Computed values

an isolated pair of neutral I and Hf atoms, lowest electronic state found, positive if the Hf end is positive
functional: scalar-relativistic r2SCAN
dipole moment (0.9 Å apart): -1.00 D
dipole moment (1 Å apart): -0.92 D
dipole moment (1.1 Å apart): -0.64 D
dipole moment (1.2 Å apart): -1.17 D
dipole moment (1.3 Å apart): -0.79 D
dipole moment (1.4 Å apart): -0.41 D

amorphous SiO2 with 4.1 OH per nm², band of the O-H stretch of hydrogen-bonded OH bonded to Mo and Si (one mode per cell) at the reacting site before the step O-H* + O-MoCl4* → (O)2MoCl3* + HCl (earlier: MoCl5 binds at O-H and loses Cl as HCl), 1.5 nm² cell
functional: DFT (PBEsol)
remark: one small patch, and a learned potential made the glass
mean length of the stretching bonds: 1.017 Å

a stack of HfO2/SiO2 on Si0.75Ge0.25(001) strained to Si, interface 3, the second interface of SiO2 with HfO2
functional: hybrid DFT (HSE06)
remark: one small model of the interface; the alloy is an ordered stand-in; this method missed its lab check
valence band offset (VBM of amorphous SiO2 less that of amorphous HfO2): -0.65 eV
conduction band offset (CBM of amorphous HfO2 less that of amorphous SiO2): -1.27 eV

RuAl(110) with 4.0 F per nm² on the terrace, etch step *AlF2 + *F → AlF3(g) (the Al is an adatom, and takes F from the terrace), surface unit cell of 1.00 nm²
functional: rev-vdW-DF2//r2SCAN+rVV10
remark: not checked against measurements; its electronic state is in doubt; r2SCAN+rVV10's magnetism here may be an artefact
reaction energy (to the separated products): 1.30 eV
reaction energy (to the adsorbed products, before desorption): -0.28 eV
desorption energy of the gaseous product: 1.58 eV
reaction energy (to the adsorbed product in its lowest form found): -0.31 eV
desorption energy of the gaseous product (from its lowest adsorbed form found): 1.61 eV

sapphire (Al$_{2}$O$_{3}$), interstitial C, charge +3, spin 1/2, about C1 symmetry, nucleus: O with 1 C at 1.38 Å and 3 Al at 1.98 to 2.17 Å, 1.38 Å from the atom with the most spin
functional: PBEsol on HSE06 geometries
remark: a lower, rearranged state exists
isotropic ¹⁷O hyperfine coupling a: -18.4 MHz
axial ¹⁷O hyperfine coupling b (A∥ = a + 2b): -11.8 MHz
quadrupole coupling eQVzz/h of ¹⁷O: -7.35 MHz
net spin on the atom (in its Voronoi cell): 0.064 electrons

reaction HfO(OH)$_{2}$(g) → Hf(OH)$_{2}$(g) + O(g)
functional: B2GP-PLYP-D3(BJ)//ωB97X-D3(BJ)
remark: not checked against measurements
bond dissociation energy at 0 K: 6.94 eV

perovskite SrTiO3, (111) film clamped to the lattice of CaRuO3, space group P-1
functional: r2SCAN+rVV10
remark: not checked against measurements
effective coordination number of Ti: 6
largest displacement of Ti from its ideal site: 0.00 Å
largest displacement of O from its ideal site: 0.19 Å

unsupported 8-cation-layer (011) slab cleaved from ferroelectric o-ZrO$_{2}$ (Pca21), polarization along c, NH$_{3}$ adsorbed on both sides, 3 per side per 38 Å² surface cell
functional: r2SCAN+rVV10
remark: not checked against measurements; it may have no barrier to the lower form; some molecules are loosely bound and turn easily; sensitive to the arrangement of H; only metastable; the k-mesh can miss a band edge
ionisation energy (polarization's positive face): 3.73 eV
ionisation energy (polarization's negative face): 4.56 eV
electron affinity (polarization's positive face): 1.11 eV
electron affinity (polarization's negative face): 1.94 eV
calculated band gap (counting any surface states): 2.62 eV